compound  space group  theory  modulus of elasticity in shear [GPa]  Young's modulus (Y) [GPa]
CeHf3O8  P1  r2SCAN  97  251